Simulation summary

trigonal Mg<sub>3</sub>SSe<sub>2</sub> (P3m1); PET-MAD-S 1.6+D3(BJ) (machine-learned potential); bulk modulus: 52 GPa
cubic Bi<sub>3</sub>Ir (Im-3); PBEsol; density of states within about 0.4 eV of the Fermi level: 0.323 states/eV per atom; shear modulus (Hill average): 43.06 GPa; Young's modulus (Hill average): 110.8 GPa; elastic constant C11: 163.7 GPa; elastic constant C12: 47.91 GPa; elastic constant C44: 35.28 GPa
monoclinic C<sub>2</sub>GeSi (C2/m); PBEsol; volume: 11.1 Å³ per atom
LaScGaN3 (P3m1); PET-OMat-S (machine-learned potential); volume: 13.1 Å³ per atom
rhombohedral TiHfC (R3m); LDA; computed band gap: 0.00 eV
Ge3Si5 (P3m1); GFN1-xTB (tight binding); volume: 22.8 Å³ per atom
InB2N3 (C2/m); r2SCAN+rVV10 (remark: doubtful: the cells may differ in a second way, such as a distortion that only some of them made, so their differences needn't come from the stated change); hole mass (harmonic mean over directions): 0.524 m_e
tetragonal SnCa<sub>2</sub>PCl<sub>3</sub> (P4/mmm); PET-MAD-S 1.6 (machine-learned potential); bulk modulus: 43 GPa
tetragonal Al<sub>5</sub>Ni<sub>4</sub>Co (P4/mmm), under uniaxial strain of -0.5% in the [100] direction; PBEsol; lattice constant c: 14.41 Å; density: 6.126 g/cm³; mean distance to the nearest neighbour: 2.468 Å; shortest distance from Al to its first shell of neighbours: 2.458 Å; longest distance from Al to its first shell of neighbours: 2.477 Å; mean transverse strain: 0.179 %
monoclinic SnSi<sub>2</sub>Ge<sub>3</sub> (Cc), -0.75% equibiaxial strain in (001); HSE06@PBE; computed smallest direct gap: 1.269 eV
hexagonal InBN<sub>2</sub> (P-62m); PBE0@PBE; computed band gap: 2.81 eV
monoclinic SnGe<sub>3</sub>Si<sub>2</sub>N<sub>8</sub> (Pm); PBEsol (remark: doubtful); hole mass (harmonic mean over directions): 1.781 m_e